Computed values

Formula  Symmetry  System  Method  Remark  Result
Ag2TaNbTe5  P1  -  r2SCAN+rVV10  -  ΔE$_{f}$ -0.27 eV atom⁻¹
orthorhombic Mn$_{3}$CoP$_{3}$  Cmc2$_{1}$  -  r2SCAN+rVV10  -  density ρ 5.83 g cm⁻³; formation energy ΔE$_{cp}$ relative to the most competing phases 36 meV atom⁻¹; cohesive energy per atom 4.31 eV atom⁻¹; density of states at the Fermi energy 0.38 per eV per atom
LaAuRuO4  Pbam  -  r2SCAN meta-GGA  -  average volume per atom 14.5 Å3/atom
hexagonal Sc$_{2}$Si  P$\bar{6}$2m  -  r2SCAN meta-GGA  -  density ρ 3.21 g cm⁻³; formation energy ΔE$_{cp}$ relative to the most competing phases 34 meV atom⁻¹; cohesive energy per atom 4.93 eV atom⁻¹; density of states at the Fermi energy 0.50 per eV per atom
monoclinic Sn$_{2}$(PO$_{4}$)Cl  P2$_{1}$  reaction: cathode_Li  the RPA on a reaction (on r2SCAN's orbitals, with some energies from r2SCAN+rVV10)  from its rivals  RPA-calculated mean Li half-cell voltage on discharge to 1.5 V 2.60 V
orthorhombic Ba$_{4}$Mn$_{2}$TaSbO$_{11}$F  Cmc2$_{1}$  (001) surface  r2SCAN meta-GGA  may be polar  E$_{surf}$ 1.09 J/m^2
tetragonal Be$_{8}$BC$_{2}$N  P4/mmm  -  r2SCAN meta-GGA  -  magnetization M 0.00 Bohr magnetons per atom
FeAlSb  P4/nmm  -  r2SCAN+rVV10  -  magnetization M 0.00 Bohr magnetons per atom